DFT results

DFT-r2SCAN predicts that Co₂Pd₅Pt₂Sn (Cmmm) (remark: the magnetic order is undecided) has a magnetic moment of 0.00 μB/atom. DFT-r2SCAN predicts that BaScCo₃ (C2/m) has a density ρ of 4.86 g/cm³, an energy relative to competing phases of 53 meV atom⁻¹, an atomisation energy per atom of 4.16 eV/atom and a DOS(EF) of 0.58 per eV per atom. mBJ predicts that Li6LaAs3 (R3m) has a calculated TB-mBJ direct–fundamental bandgap difference ΔEg of 0.50 eV. r2SCAN+U gives CoSnO₃ (R3c) a maximum altermagnetic splitting ΔE_max of 0.21 eV, an average altermagnetic spin splitting of 0.029 eV and an energy of the lowest non-altermagnetic order relative to the lowest altermagnetic order of 5.2 meV per magnetic atom.